Computed values

With HSE06 on r2SCAN geometries, we obtain for an O atom (bonded to 1 In, 1 Ga and 2 Zn at 1.91 to 2.25 Å) in non-crystalline InGaZnO4 (quenched structure 4, no defects) (remark: such values missed their lab check; a learned potential made the glass) a C_Q(¹⁷O) of 3.54 MHz.